{"compound": "Sc2Ni6Si (110)", "space_group": "C2/m, No. 12", "system": "8.6 Å film", "method": "HSE06 hybrid DFT", "DOS within ~0.2 eV of EF [states/eV per atom]": 0.439}
{"compound": "W2Fe3Si", "space_group": "P63/mmc", "system": "(10-10) surface, 12.2 Å film", "method": "r2SCAN meta-GGA", "DOS within ~0.2 eV of EF [states/eV per atom]": 0.645, "spin polarization near EF [%]": -7.32, "largest atomic spin magnetic moment [Bohr magnetons]": 3.149}
{"compound": "Zr2AgAl (100)", "space_group": "I4/mmm, No. 139", "system": "8.6 Å film", "method": "mBEEF", "DOS within ~0.2 eV of EF [states/eV per atom]": 0.999}
{"compound": "Mg2NiAg", "space_group": "Fm-3m", "system": "(110) surface, 11.1 Å film", "method": "HLE17", "DOS within ~0.2 eV of EF [states/eV per atom]": 0.414}
{"compound": "Sc3RuCo2Sn3 (10-10)", "space_group": "P-62m, No. 189", "system": "19.2 Å film", "method": "BEEF-vdW", "DOS within ~0.2 eV of EF [states/eV per atom]": 0.704, "spin polarization near EF [%]": 0.70, "largest atomic spin magnetic moment [Bohr magnetons]": 0.477}
{"compound": "L12 FePd3 (311)", "space_group": "Pm-3m, No. 221", "system": "3.5 Å film", "method": "HSE06 hybrid DFT", "remark": "doubtful: the cells may be in different spin or electronic states, so their differences needn't come from the stated change", "DOS within ~0.2 eV of EF [states/eV per atom]": 0.360, "spin polarization near EF [%]": -25.24, "largest atomic spin magnetic moment [Bohr magnetons]": 3.727}
{"compound": "Sc2SbTe (11-20)", "space_group": "P63/mmc, No. 194", "system": "4.1 Å film", "method": "GGA-PBEsol", "DOS within ~0.2 eV of EF [states/eV per atom]": 0.851}
{"compound": "PtCu2", "system": "film, in (001) orientation,, about 11 Å thick, with Fe for the outermost Cu", "method": "r2SCAN+SOC", "DOS within ~0.2 eV of EF [states/eV per atom]": 0.553, "largest atomic spin magnetic moment [Bohr magnetons]": 3.442, "maximum absolute local orbital moment [Bohr magnetons]": 0.077}
{"compound": "MgCe (110)", "space_group": "Pm-3m, No. 221", "system": "8.0 Å film", "method": "r2SCAN meta-GGA", "remark": "doubtful: the cell isn't fully relaxed", "DOS within ~0.2 eV of EF [states/eV per atom]": 1.432, "spin polarization near EF [%]": 30.55, "largest atomic spin magnetic moment [Bohr magnetons]": 1.257}
{"compound": "NiAu5", "system": "(100) film, about 13 Å thick ({100} on the underlying tetragonal axes), with Cu for the outermost Au", "method": "GGA-PBEsol", "DOS within ~0.2 eV of EF [states/eV per atom]": 0.536}
{"compound": "indium antimonide", "system": "film, in (110) orientation,, about 8 Å thick, with N for the outermost Sb", "method": "GGA-PBEsol", "DOS within ~0.2 eV of EF [states/eV per atom]": 0.857}
{"compound": "SrPtZn (10-10)", "space_group": "P-62m, No. 189", "system": "12.5 Å film", "method": "TASK", "DOS within ~0.2 eV of EF [states/eV per atom]": 0.256}
{"compound": "V2Ru (11-20)", "space_group": "P-3m1, No. 164", "system": "10.3 Å film", "method": "r2SCAN+D3(BJ)", "DOS within ~0.2 eV of EF [states/eV per atom]": 0.999}
{"compound": "LaPd2GaGe", "space_group": "P4/nmm, No. 129", "method": "rMS-RPBEl", "DOS within ~0.2 eV of EF [states/eV per atom]": 0.623}
{"compound": "YCo2BGe", "space_group": "I4mm, No. 107", "method": "r2SCAN+rVV10", "DOS within ~0.2 eV of EF [states/eV per atom]": 0.443}
{"compound": "Zr4NiGa (100)", "space_group": "I422, No. 97", "system": "6.7 Å film", "method": "OFR2", "DOS within ~0.2 eV of EF [states/eV per atom]": 1.017}